Calculated properties

Within LDA, polar orthorhombic (Pca21) Hf0.5Zr0.5O2 with Ge on 3.12% of the cation sites and uncompensated vacancies on 3.12% of the O sites (stress-free, one quasi-random Zr16Hf15GeO62 cell) (remark: not checked against measurements) is found to have an average low-frequency dielectric constant at constant strain of 23.4, a direction-averaged optical permittivity of 5.62, a static dielectric constant for E ∥ a (long axis), clamped cell of 20.2, an ε_22(0), electronic plus ionic, at fixed strain of 25.6 and a static relative permittivity ε_r along the polar c-axis at constant strain of 24.4.
Within PBEsol, t-Hf₀.₅Zr₀.₅O₂:Zn (P42/nmc) with 3.12% Zn on the cation sublattice and 1.56% charge-compensating V_O on the O sublattice (-2% biaxial strain relative to the polar phase's (001) plane, lowest-energy orientation for this phase, one Zr₁₆Hf₁₅ZnO₆₃ SQS cell) (remark: the same calculation in r2SCAN+rVV10 missed its lab check; functionals disagree widely) is found to have an average low-frequency dielectric constant at constant strain of 51.6, a total (electronic + ionic) out-of-plane dielectric constant at fixed strain, with the fourfold axis normal to the film of 20.1, a minimum principal value of the static relative permittivity tensor at fixed strain of 20.1, a middle eigenvalue of the static dielectric tensor at fixed strain of 56.4 and a maximum principal static dielectric constant, strain-clamped of 78.2.
lanthanum-doped Hf₀.₅Zr₀.₅O₂ in the polar Pca2_1 phase, La on 12.5% of cation sites with compensating V_O on 3.12% of O sites (stress-free, Hf₁₄Zr₁₄La₄O₆₂ SQS supercell, one configuration) was studied in LDA, where its average low-frequency dielectric constant at constant strain equals 27.1, its static dielectric constant for E ∥ a (long axis), clamped cell equals 23.0, its ε_22(0), electronic plus ionic, at fixed strain equals 26.6 and its static relative permittivity ε_r along the polar c-axis at constant strain equals 31.5.
Within LDA, orthorhombic Pca2_1 Hf₀.₅Zr₀.₅O₂ with Y and Ti on 12.5% and 6.25% of the cation sites and compensating V_O on 3.12% of the O sites (stress-free, Hf₁₃Zr₁₃Y₄Ti₂O₆₂ SQS supercell, one configuration) (remark: the polar phase is strongly distorted) is found to have an average low-frequency dielectric constant at constant strain of 25.1, a static dielectric constant for E ∥ a (long axis), clamped cell of 21.6, an ε_22(0), electronic plus ionic, at fixed strain of 25.6 and a static relative permittivity ε_r along the polar c-axis at constant strain of 28.0.
Within PBEsol, SrZrO₃ with the perovskite structure ((001) film, biaxial ε_∥ = +3%, SG Pnma, pc axes a ≤ b, monodomain, 0 K, const. strain) (remark: not checked against measurements) is found to have an avg. static dielectric constant κ of 68.5, a static out-of-plane permittivity of 33.5, a static κ along the a axis of 86.0, a static dielectric constant along b of 86.0 and a c-axis static dielectric constant of 33.5.
tetragonal (P42/nmc) HfO₂ doped with 6.25 at.% Ce (cation basis) (-1% biaxial strain relative to the polar phase's (001) plane, lowest-energy orientation for this phase, one Hf₃₀Ce₂O₆₄ SQS cell) was studied in r2SCAN+rVV10 (remark: this method missed its lab check), where its average low-frequency dielectric constant at constant strain equals 58.0, its static κ normal to the film at fixed strain, in-plane fourfold axis equals 82.2, its minimum principal value of the static relative permittivity tensor at fixed strain equals 18.2, its middle eigenvalue of the static dielectric tensor at fixed strain equals 73.3 and its maximum principal static dielectric constant, strain-clamped equals 82.4.
zinc-doped ZrO₂ in the polar Pca2_1 phase, Zn on 3.12% of cation sites with compensating V_O on 1.56% of O sites ((001) film, biaxial strain ε = 0%, one quasi-random cation arrangement in a Zr₃₁ZnO₆₃ cell) was studied in r2SCAN+rVV10 (remark: not checked against measurements), where its average low-frequency dielectric constant at constant strain equals 25.1, its out-of-plane static relative permittivity of the film, strain-clamped equals 27.8, its direction-averaged optical permittivity equals 5.01, its static dielectric constant for E ∥ a (long axis), clamped cell equals 21.1, its ε_22(0), electronic plus ionic, at fixed strain equals 26.4 and its static relative permittivity ε_r along the polar c-axis at constant strain equals 27.8.
Within r²SCAN, Gd,F-codoped t-Hf₀.₅Zr₀.₅O₂ (P42/nmc) with 6.25% Gd on the cation sublattice and 3.12% F on the anion sublattice (stress-free, Hf₁₅Zr₁₅Gd₂O₆₂F₂ SQS supercell, one configuration) (remark: the same calculation in r2SCAN+rVV10 missed its lab check; the tetragonal cell is distorted, and is tetragonal only on average) is found to have an average low-frequency dielectric constant at constant strain of 38.0, a minimum principal value of the static relative permittivity tensor at fixed strain of 20.3, a middle eigenvalue of the static dielectric tensor at fixed strain of 38.3 and a maximum principal static dielectric constant, strain-clamped of 55.4.
tetragonal P42/nmc HfO₂ with Gd and Nb substituting 6.25% and 6.25% of the cations, respectively (stress-free, Hf₂₈Gd₂Nb₂O₆₄ SQS supercell, one configuration) was studied in r2SCAN+rVV10 (remark: this method missed its lab check; the tetragonal cell is distorted, and is tetragonal only on average; linear only in small fields), where its average low-frequency dielectric constant at constant strain equals 40.4, its minimum principal value of the static relative permittivity tensor at fixed strain equals 20.5, its middle eigenvalue of the static dielectric tensor at fixed strain equals 49.9 and its maximum principal static dielectric constant, strain-clamped equals 50.9.
Within PBEsol, rutile TiO2 with 2 Al for Ti and 1 O vacancy in 16 formula units (lowest arrangement found, (110) film clamped to the lattice of SnO2, space group P1, the ideal rutile cell's axes a ≤ b, single domain at 0 K and fixed strain) (remark: the same calculation in r2SCAN+rVV10 missed its lab check; the rutile cell can't hold a distortion that may lower it; for one orientation of the dopants; the cell is polar, so this may be a frozen ferroelectric's response; undoped rutile TiO2 comes out much too soft) is found to have an avg. static dielectric constant κ of 55.0, a static out-of-plane permittivity of 37.4, a static κ along the a axis of 39.1, a static dielectric constant along b of 42.3 and a c-axis static dielectric constant of 83.5.
t-HfO₂:Cd (P42/nmc) with 6.25% Cd on the cation sublattice and 3.12% charge-compensating V_O on the O sublattice (stress-free, Hf₃₀Cd₂O₆₂ SQS supercell, one configuration) was studied in PBEsol (remark: the same calculation in r2SCAN+rVV10 missed its lab check; the tetragonal cell is distorted, and is tetragonal only on average), where its average low-frequency dielectric constant at constant strain equals 28.0, its minimum principal value of the static relative permittivity tensor at fixed strain equals 24.7, its middle eigenvalue of the static dielectric tensor at fixed strain equals 28.2 and its maximum principal static dielectric constant, strain-clamped equals 30.9.
Within LDA, the tetragonal P42/nmc phase of HfO₂ with 75% Zr on cation sites, the dopants filling neighbouring cation planes one after another, planes normal to the polar phase's b axis (fully relaxed Zr₂₄Hf₈O₆₄ supercell) (remark: the same calculation in r2SCAN+rVV10 missed its lab check) is found to have an average low-frequency dielectric constant at constant strain of 43.1, a minimum principal value of the static relative permittivity tensor at fixed strain of 19.8, a middle eigenvalue of the static dielectric tensor at fixed strain of 53.9 and a maximum principal static dielectric constant, strain-clamped of 55.8.
tetragonal P42/nmc ZrO₂ with Ca and Ta substituting 3.12% and 6.25% of the cations, respectively (stress-free, Zr₂₉Ta₂CaO₆₄ SQS supercell, one configuration) was studied in PBEsol (remark: the same calculation in r2SCAN+rVV10 missed its lab check), where its average low-frequency dielectric constant at constant strain equals 52.6, its minimum principal value of the static relative permittivity tensor at fixed strain equals 22.3, its middle eigenvalue of the static dielectric tensor at fixed strain equals 60.8 and its maximum principal static dielectric constant, strain-clamped equals 74.7.
monoclinic (P21/c) HfO2 with Ge on 18.8% of the cation sites (stress-free, one quasi-random Hf26Ge6O64 cell) was studied in r²SCAN (remark: the monoclinic phase is strongly distorted), where its average low-frequency dielectric constant at constant strain equals 18.0, its minimum principal value of the static relative permittivity tensor at fixed strain equals 15.0, its middle eigenvalue of the static dielectric tensor at fixed strain equals 18.5 and its maximum principal static dielectric constant, strain-clamped equals 20.3.
Within r²SCAN, t-ZrO₂:Y (P42/nmc) with 6.25% Y on the cation sublattice and 1.56% charge-compensating V_O on the O sublattice (stress-free, Zr₃₀Y₂O₆₃ SQS supercell, one configuration) (remark: the same calculation in r2SCAN+rVV10 missed its lab check) is found to have an average low-frequency dielectric constant at constant strain of 46.6, a minimum principal value of the static relative permittivity tensor at fixed strain of 20.6, a middle eigenvalue of the static dielectric tensor at fixed strain of 57.8 and a maximum principal static dielectric constant, strain-clamped of 61.3.
Within r2SCAN+rVV10, Ba-substituted m-phase Hf₀.₅Zr₀.₅O₂ (P21/c) with a Ba cation fraction of 3.12% and a compensating O-vacancy fraction of 1.56% (+3% biaxial strain relative to the polar phase's (111) plane, lowest-energy orientation for this phase, one Zr₁₆Hf₁₅BaO₆₃ SQS cell) (remark: not checked against measurements) is found to have an average low-frequency dielectric constant at constant strain of 20.1, a static ε_zz at fixed strain, z along the film normal, the long axis at about 55° and the twofold axis at about 55° to z, and z within the obtuse angle of 20.7, a direction-averaged optical permittivity of 4.83, a minimum principal value of the static relative permittivity tensor at fixed strain of 16.6, a middle eigenvalue of the static dielectric tensor at fixed strain of 21.1 and a maximum principal static dielectric constant, strain-clamped of 22.6.
perovskite BaTiO₃ with 2 Nb substituting for Ti and 1 Ba vacancy per 8 formula units (stress-free monoclinic cell (Cm), most stable ordering examined, a ≤ b ≤ c in pseudocubic notation, constant-strain values for one domain at 0 K) was studied in r2SCAN+rVV10 with PBEsol's Born charges and ε∞ (remark: this method missed its lab check; the cell is polar, so this may be a frozen ferroelectric's response), where its avg. static dielectric constant κ equals 82.3, its static κ along the a axis equals 53.4, its static dielectric constant along b equals 53.4 and its c-axis static dielectric constant equals 140.
Within PBEsol, t-HfO₂:Cd (P42/nmc) with 9.38% Cd on the cation sublattice and 4.69% charge-compensating V_O on the O sublattice (stress-free, Hf₂₉Cd₃O₆₁ SQS supercell, one configuration) (remark: the same calculation in r2SCAN+rVV10 missed its lab check; the tetragonal cell is distorted, and is tetragonal only on average; linear only in small fields) is found to have an average low-frequency dielectric constant at constant strain of 31.2, a minimum principal value of the static relative permittivity tensor at fixed strain of 25.1, a middle eigenvalue of the static dielectric tensor at fixed strain of 30.8 and a maximum principal static dielectric constant, strain-clamped of 37.5.
polar o-ZrO₂ co-doped with cation-site Sc (3.12%) and anion-site F (1.56%) (stress-free, Zr₃₁ScO₆₃F SQS supercell, one configuration) was studied in PBEsol, where its average low-frequency dielectric constant at constant strain equals 25.9, its static dielectric constant for E ∥ a (long axis), clamped cell equals 22.4, its ε_22(0), electronic plus ionic, at fixed strain equals 28.2 and its static relative permittivity ε_r along the polar c-axis at constant strain equals 27.2.
Within PBEsol, rutile TiO₂ with 2 Ti replaced by La and 1 oxygen vacancy in a supercell of 8 formula units (pseudomorphic (101) film on SnO₂, lowest-energy arrangement identified, space group P1, parent rutile axes, single-domain constant-strain response at 0 K) (remark: the same calculation in r2SCAN+rVV10 missed its lab check; the rutile cell is probably only metastable; the rutile cell is partly reconstructed; for one orientation of the dopants; undoped rutile TiO2 comes out much too soft) is found to have an avg. static dielectric constant κ of 23.7, a static out-of-plane permittivity of 30.6, a static κ along the a axis of 22.6, a static dielectric constant along b of 20.7 and a c-axis static dielectric constant of 27.9.
Within r²SCAN, polar orthorhombic (Pca21) ZrO2 with Sc on 6.25% of the cation sites and Nb on 6.25% of the cation sites (stress-free, one quasi-random Zr28Sc2Nb2O64 cell) is found to have an average low-frequency dielectric constant at constant strain of 26.7, a static dielectric constant for E ∥ a (long axis), clamped cell of 22.4, an ε_22(0), electronic plus ionic, at fixed strain of 28.9 and a static relative permittivity ε_r along the polar c-axis at constant strain of 28.7.
tetragonal (P42/nmc) ZrO2 with Gd on 12.5% of the cation sites, Ce on 6.25% of the cation sites and compensating vacancies on 3.12% of the O sites (stress-free, one quasi-random Zr26Gd4Ce2O62 cell) was studied in r2SCAN+rVV10 (remark: this method missed its lab check; the tetragonal cell is distorted, and is tetragonal only on average), where its average low-frequency dielectric constant at constant strain equals 34.2, its minimum principal value of the static relative permittivity tensor at fixed strain equals 25.7, its middle eigenvalue of the static dielectric tensor at fixed strain equals 33.7 and its maximum principal static dielectric constant, strain-clamped equals 43.2.
Ca-substituted m-phase ZrO₂ (P21/c) with a Ca cation fraction of 3.12% and a compensating O-vacancy fraction of 1.56% (+2% biaxial strain relative to the polar phase's (001) plane, lowest-energy orientation for this phase, one Zr₃₁CaO₆₃ SQS cell) was studied in r2SCAN+rVV10 (remark: not checked against measurements), where its average low-frequency dielectric constant at constant strain equals 19.4, its strain-clamped static permittivity along the film normal, with both the long axis and the twofold axis in the plane of the film equals 21.7, its direction-averaged optical permittivity equals 4.79, its minimum principal value of the static relative permittivity tensor at fixed strain equals 16.4, its middle eigenvalue of the static dielectric tensor at fixed strain equals 19.9 and its maximum principal static dielectric constant, strain-clamped equals 21.8.
tetragonal (P42/nmc) HfO₂ co-doped with La on 3.12% and Al on 3.12% of the cation sites, with compensating vacancies on 1.56% of the O sites (stress-free, Hf₃₀LaAlO₆₃ SQS supercell, one configuration) was studied in HSE06 (remark: the same calculation in r2SCAN+rVV10 missed its lab check; the tetragonal cell is distorted, and is tetragonal only on average), where its average low-frequency dielectric constant at constant strain equals 27.4, its minimum principal value of the static relative permittivity tensor at fixed strain equals 23.8, its middle eigenvalue of the static dielectric tensor at fixed strain equals 25.4 and its maximum principal static dielectric constant, strain-clamped equals 33.1.